We ran HSE06 on Rb4ClBr3 (Pm-3m) (+1.2% uniaxial strain along [110]) and found that its calculated lowest direct bandgap is 5.496 eV, its E(ε) − E(0) is 0.261 meV/atom and its uniaxial stress σ (positive in tension) is 0.170 GPa.

We ran OFR2 on Ge2S3Se (Pm) (remark: doubtful: it includes the strain energy of another functional's geometry) and found that its E_form is -0.26 eV atom⁻¹.

When ZnNbCu4 (No. 216) is calculated with vdW-DF-cx, the density of states N(E) averaged over approximately EF ± 0.2 eV is 0.840 states/eV per atom.

As measured, ZnO2 (Pa-3) has a = 4.871 Å (cubic, X-ray diffraction) and a density of 5.5 g/cm³. When ZnO2 (No. 205) is calculated with r2SCAN, the cell length a is 4.882 Å, the calculated density is 5.558 g cm⁻³ and the mean nearest-neighbour (NN) spacing is 1.695 Å.

We ran GLLB-SC on Pb2CdI6 (No. 162) and found that its calculated band gap is 3.53 eV.

When CaMg5P4 (P-3m1) is calculated with PET-OMat-S (machine-learned potential), the E_form is -0.81 eV atom⁻¹.

We ran MS1 on In2AlNAs2 (No. 119) and found that its E_form is -0.12 eV atom⁻¹.

When Sn2Ge5C (No. 35) is calculated with r2SCAN (remark: without LO-TO splitting), the ω_max(Γ) is 494 cm-1.